Calculated properties

Within r²SCAN, β-ditantalum nitride is found to have an electrical resistivity along the a axis at 300 K of 41 uOhm cm and a ρ (I ∥ c) at 300 K of 19 uOhm cm. Experimentally, Ta2N (phase not stated) has a resistivity of 263 μΩ cm (293 K).
tetragonal Ca<sub>2</sub>Pt<sub>3</sub>ZnSi<sub>4</sub> (space group P-4m2, No. 115) was studied in PBEsol + SOC, where its electrical resistivity along the a axis at 300 K equals 21 uOhm cm and its ρ (I ∥ c) at 300 K equals 49 uOhm cm.